Calculated properties

compound & space group & system & functional & surface energy γ [J m-2] \\
\hline
Ba2GeO2S2 & P21/m & (010) surface, 9.2 Å film & hybrid DFT (HSE06) & 0.44 \\
C₃CrMoW (11-20) & P3m1 & d_slab = 5.7 Å & r2SCAN+rVV10 & 3.95 \\